DFT results

[HSE03] RbKBrI(110) surface (space group #123), 7.1 Å slab: calculated smallest direct gap = 4.829 eV
[LDA] GeTiO4 (space group Cmmm), (100) surface, 6.5 Å film: ionization potential = 8.08 eV
[PBEsol+D3] CdZnO2 (space group P3m1), N substituting for O (next to 4 Zn), 1 in 16: net spin moment of the cell = 0.943 μB, largest spin moment on one atom = 0.419 μB
[GGA-PBEsol] Al2PAs(11-20) surface (space group #160), 9.9 Å slab: electron affinity = 4.73 eV
[PBE+D3] AuBr (space group #138), atomically thin sheet, 1L nanosheet (remark: doubtful): hole mass (harmonic mean over directions) = 0.774 m_e
[GGA-PBE] Ag4WO4(001) surface (space group #139), 9.7 Å slab: ionization potential = 5.30 eV
[r²SCAN] wurtzite CdS(10-10) surface (space group #186), 14.6 Å slab: calculated smallest direct gap = 1.748 eV [expt.: bulk CdS (P63mc): band gap = 2.4 eV (295 K)]
[r²SCAN] Ga3Al2P5 (space group #8), neutral P monovacancy (site 2 of 5), 30-atom host supercell (remark: doubtful): calculated widest gap near the Fermi level = 0.721 eV
[GGA-PBEsol] GaAl4As5(100) surface (space group #44), 8.0 Å slab: mean distance to the nearest neighbour = 2.437 Å, distance between the film's outermost nuclei = 6.538 Å, shortest distance between two atoms = 2.422 Å
[optB88-vdW] VNbO4 (space group Imm2), (100) surface, 4.0 Å film: electron affinity = 4.01 eV
[r2SCAN+rVV10] Zr8CN7 (space group C2/m): density of states within about 0.4 eV of the Fermi level = 0.292 states/eV per atom
[LDA] Ru2Rh(001) surface (space group #15), 4.2 Å slab: density of states within about 0.2 eV of the Fermi level = 1.376 states/eV per atom
[PBE0] CsLiCrO4(110) surface (space group #216), 8.7 Å slab (remark: doubtful): ionization potential = 7.82 eV
[GGA-PBEsol] TeSe3 (space group Cmmm): density of states within about 0.4 eV of the Fermi level = 0.546 states/eV per atom
[PBE+D3] Zn3S2Se(010) surface (space group #9), 11.4 Å slab: ionization potential = 5.86 eV
[GGA-PBE] HgZnTe2 (space group #156): lattice constant a = 4.535 Å, lattice constant c = 22.33 Å
[GGA-PBEsol] Fe3Co (space group #51): lattice constant a = 3.958 Å, lattice constant b = 2.792 Å, lattice constant c = 7.941 Å, density = 8.569 g/cm³, mean distance to the nearest neighbour = 2.421 Å, shortest distance between two atoms = 2.420 Å
[GGA-PBE] CrB-type ZrSi(010) surface, 9.9 Å slab: density of states within about 0.2 eV of the Fermi level = 0.906 states/eV per atom
[r2SCAN+rVV10] rhombohedral CrCl3 (space group R-3), neutral Cr vacancy, 32-atom cell, Cl-rich: formation energy = 1.38 eV
[PET-OMat-S+D3(BJ) (machine-learned potential)] InSbSTe2 (space group #160) (remark: without LO-TO splitting): highest zone-center phonon frequency = 214 cm⁻¹
[PBE+D3(BJ)] Pt2SSe3 (space group P2/m), sheet, 2 layers (remark: doubtful): density of states within about 0.2 eV of the Fermi level = 0.146 states/eV per atom
[LDA] Ga3PAs2 (space group #44) (remark: doubtful: it includes the strain energy of another functional's geometry): formation energy = -0.32 eV per atom
[r²SCAN] TiSiO4 (space group F-43m), neutral O vacancy, 24-atom cell: calculated widest gap near the Fermi level = 2.916 eV, calculated gap between filled and empty levels = 2.916 eV
[GGA-PBE] MoSTe (space group P-3m1), Bi substituting for Te, 1 in 8 (remark: doubtful: it includes the strain energy of another functional's geometry): substitution energy = 1.06 eV